r2SCAN predicts that Ag$_6$Te$_2$Se (C2/m) has an electron occupation of the 4p subshell per selenium atom of 4.9 and a Se 4p-band center vs. E$_F$ (occupied states) of -3.43 eV.
r2SCAN gives AlCu (Pmmn) an ε$_2$^inter(3 eV) of 18 and an ε$_2$^inter(5 eV) of 7.0.
r2SCAN gives Zn$_2$PtPd$_6$ (P4$_2$/mnm) a calculated band gap of 0.00 eV.
r2SCAN gives Sn$_2$GaPd$_6$ (P$\bar{6}$2m) an avg. Bader vol. (Pd) of 17.2 Å3, an avg. Bader vol. (Ga) of 11.0 Å3 and an avg. Bader vol. (Sn) of 16.2 Å3.
r2SCAN+rVV10 predicts that C$_{16}$H$_{12}$MnN$_2$O$_4$ (P$\bar{1}$) has an electric field gradient V$_{zz}$ at N of -7.89 ×10²¹ V/m², an asymmetry parameter of the electric field gradient at N of 0.26, a N quadrupolar coupling constant C$_Q$ (absolute value) of 3.90 MHz, a highest NQR transition frequency for N of 3.18 MHz, an electric field gradient V$_{zz}$ at Mn of 1.55 ×10²¹ V/m² and an asymmetry parameter of the electric field gradient at Mn of 0.82.
r2SCAN predicts that PdRuTi$_2$ (P4/mmm) has an unscreened Drude plasma energy of 4.95 eV, a lowest unscreened intraband plasma energy over electric-field directions of 4.76 eV, an energy of the lowest plasmon mode of 11.17 eV, a solar-weighted absorptance of an optically thick sample of 43 %, a luminous transmittance T$_{lum}$ for a 10 nm thin film of 27 % and a width of the energy range where the principal components of Re ε differ in sign of 0.00 eV.
r2SCAN+rVV10 shifted to the HSE06 gap predicts that olivine-type SnCa$_2$S$_4$ has a long-wavelength limit of the optical refractive index n$_∞$ of 2.14, a high-frequency dielectric constant ε$_∞$ of 4.57, a n at 589 nm of 2.23, a static electronic birefringence of 0.089, a birefringence at 589 nm of 0.108 and an Abbe value of 17.
r2SCAN + spin-orbit coupling gives C13H10BrNO2 (P-1) a spin-splitting energy ΔE (VB) of 0.00 meV, a valence-band linear Rashba/Dresselhaus spin-splitting coefficient of 0.00 eV Å, a conduction-band spin splitting of 0.00 meV and a conduction-band spin-splitting coefficient α of 0.00 eV Å.
HSE06 predicts that CdFe2F6 (P42/mnm) has a maximum magnitude of the atomic-sphere moment μ(Fe) of 3.47 μ_B.
r2SCAN gives AuIr$_2$Mg$_4$ (I4/mmm) a plasma frequency ω$_p$ of 4.66 eV, a v$_F$,rms of 7.03 ×10⁵ m/s, a product of resistivity and mean free path of 16.6 ×10⁻¹⁶ Ω m², a minimum unscreened plasma frequency of 2.22 eV, a maximum plasma frequency of 5.49 eV and a resistivity–mean free path product along the best axis of 12.0 ×10⁻¹⁶ Ω m².
r2SCAN predicts that Zn$_2$Ag$_2$Sr (I4/mmm) has an electric field gradient V$_{zz}$ at Sr of 2.37 ×10²¹ V/m², an asymmetry parameter of the electric field gradient at Sr of 0.00, a Sr quadrupolar coupling constant C$_Q$ (absolute value) of 17.5 MHz, a highest NQR transition frequency for Sr of 2.91 MHz, an electric field gradient V$_{zz}$ at Ag of -3.39 ×10²¹ V/m² and an asymmetry parameter of the electric field gradient at Ag of 0.00.
r2SCAN gives Ru$_2$K$_4$OF$_{10}$ (I4/mmm) a shortest Ru–O bond length of 1.76 Å, a shortest Ru–F bond length of 1.89 Å and a shortest K–F bond length of 2.82 Å.
r2SCAN gives GaRhRu$_2$Sc$_4$ (R$\bar{3}$m) an electric field gradient V$_{zz}$ at Ga of -0.57 ×10²¹ V/m², an asymmetry parameter of the electric field gradient at Ga of 0.00, a Ga quadrupolar coupling constant C$_Q$ (absolute value) of 2.37 MHz and a highest NQR transition frequency for Ga of 1.19 MHz.
r2SCAN predicts that TaCuZn2 (P4mm) has a Ta-5d N(E$_F$) per eV per Ta atom of 0.92, a Cu-3d N(E$_F$) per eV per Cu atom of 0.12 and a Zn-3d N(E$_F$) per eV per Zn atom of 0.011.
r2SCAN predicts that Sn$_2$MgNa$_2$S$_6$ (C2/m) has a volume per atom of 22.2 Å³/atom.
r2SCAN predicts that CdRb$_2$O$_2$ (Pbcn) has an energy above the ground-state hull of 0.0 meV/atom, a cohesive energy of the solid of 2.90 eV/atom and a density ρ of 4.94 g/cm^3.
r2SCAN predicts that AlCu$_2$La$_2$ (Immm) has a density of electronic states at ε$_F$ of 1.00 per eV per atom.
r2SCAN predicts that Hf$_3$N$_2$ (R$\bar{3}$c) has an electric field gradient V$_{zz}$ at Hf of 16.3 ×10²¹ V/m², an asymmetry parameter of the electric field gradient at Hf of 0.35, a Hf quadrupolar coupling constant C$_Q$ (absolute value) of 1329 MHz, a highest NQR transition frequency for Hf of 281 MHz, an electric field gradient V$_{zz}$ at N of -0.89 ×10²¹ V/m² and an asymmetry parameter of the electric field gradient at N of 0.00.
r2SCAN predicts that Ni$_2$Mn$_4$GeSi (P$\bar{4}$m2) has a volume per atom of 12.5 Å³/atom.
r2SCAN predicts that SnAu$_6$Ag$_5$ (Immm) has an ε$_1$ at 633 nm of -15 and an optical dielectric constant (imaginary part, 633 nm) of 7.8.
r2SCAN+rVV10 predicts that ZrH$_2$I$_2$Br$_2$ (C2/m) has an energy above the ground-state hull of 47 meV/atom, a cohesive energy of the solid of 3.26 eV/atom, a density ρ of 4.23 g/cm^3 and a ΔE$_f$ with SOC of -0.891 eV/atom.
r2SCAN gives InCuHo (P$\bar{6}$2m) a plasma frequency ω$_p$ of 3.79 eV, a v$_F$,rms of 5.65 ×10⁵ m/s, a product of resistivity and mean free path of 20.2 ×10⁻¹⁶ Ω m², a minimum unscreened plasma frequency of 2.51 eV, a maximum plasma frequency of 5.52 eV and a resistivity–mean free path product along the best axis of 10.1 ×10⁻¹⁶ Ω m².
r2SCAN+rVV10 predicts that Sn$_2$Bi$_2$S$_5$ (P$\bar{3}$m1) has a pressure coefficient of the band gap dE_g/dP of -76.7 meV/GPa, a calculated band-gap deformation potential dE_g/d ln V of 2.96 eV, a calculated slope of the minimum direct gap vs. ln(V/V$_0$) of 2.56 eV and a bulk modulus of 38.6 GPa.
r2SCAN predicts that RhCo$_8$Fe$_2$ (C2/m) has an avg. Bader vol. (Fe) of 11.1 Å3, an avg. Bader vol. (Co) of 11.1 Å3 and an avg. Bader vol. (Rh) of 14.5 Å3.
r2SCAN gives CeNaP$_2$S$_6$ (P$\bar{1}$) a shortest P–S bond length of 2.01 Å, a shortest Na–S bond length of 2.86 Å and a shortest Ce–S bond length of 2.91 Å.
r2SCAN predicts that Pt$_2$Rh$_5$Ru (I4/mmm) has an avg. Bader vol. (Ru) of 13.3 Å3, an avg. Bader vol. (Rh) of 13.6 Å3 and an avg. Bader vol. (Pt) of 15.8 Å3.
r2SCAN+U+rVV10 gives Cu2GeF8 (C2/m) an electron occupation of the 3d subshell per copper atom of 9.1, a DOS-weighted average of E − E$_{VBM}$ over occupied Cu 3d states of -2.31 eV, an electron occupation of the 4s subshell per germanium atom of 0.5, a DOS-weighted average of E − E$_{VBM}$ over occupied Ge 4s states of -8.05 eV, an electron occupation of the 4p subshell per germanium atom of 0.7 and a DOS-weighted average of E − E$_{VBM}$ over occupied Ge 4p states of -5.07 eV.
r2SCAN predicts that BaGeV2O8 (C2/m) has a shear elastic modulus of 36.4 GPa, a Young's modulus E of 90.9 GPa, a Poisson's ratio ν of 0.25, a density ρ of 4.15 g/cm^3, a bulk modulus of 50.0 GPa and a universal elastic anisotropy (A$_U$) of 1.2.
r2SCAN gives Al$_2$CaGe$_2$ (P$\bar{3}$m1) a Pugh's ductility index (B/G) of 1.34, a longitudinal sound velocity v$_L$ of 5.89 km/s, a S-wave velocity V$_S$ of 3.61 km/s, a Debye sound velocity v$_D$ of 3.98 km/s, a Debye characteristic temperature of 426 K and a minimum lattice thermal conductivity of 0.94 W m-1 K-1.
r2SCAN+rVV10 gives AgSr$_2$N (R3m) a ΔE(VB1–VB2) of 0.59 eV.
r2SCAN predicts that Ni$_2$VMg (P4/mmm) has a ρ × λ (worst axis) of 16.2 ×10⁻¹⁶ Ω m².
r2SCAN+rVV10 predicts that Bi$_4$CuNi$_2$ (Cmcm) has a density of electronic states at ε$_F$ of 0.36 per eV per atom.